First-principles data

hydroxylated monoclinic ZrO2(-111) facet bearing 4.5 bridging OH groups per square nanometer, reaction MoCl5 → MoCl4* + Cl* at a full inhibitor layer of butanal (bound by butanal + H* → C4H9O*; 3.0 per nm²), less one molecule per cell,, A = 1.33 nm² per cell; r2SCAN+rVV10 (remark: an unconfirmed saddle); Bader charge of the reacting Zr atom at the transition state 2.66 e; Bader charge of the reacting O atom at the transition state -0.88 e; Bader charge of the reacting Mo atom at the transition state 2.21 e; Bader charge of the reacting Cl atom at the transition state -0.73 e